Calculations on Nb4NiGa (space group P4/mcc) with r2SCAN yield a volume per atom of 16.4 Å³ per atom.